DFT results

cubic calcium fluoride, Ca-site Ni, 1 in every 8 substituted / HSE06 / theoretical energy separation between the highest filled and lowest empty states 4.206 eV / total magnetization of the cell 2 μB / highest spin magnetic moment among all atomic sites 1.858 μB
Na₂LiRhCl₆ in R3, no. 146, neutral Na vacancy (site 1 of 2), 30 atoms per supercell / DD-RSH-CAM / theoretical energy separation between the highest filled and lowest empty states 3.380 eV / total magnetization of the cell 1 μB / highest spin magnetic moment among all atomic sites 0.912 μB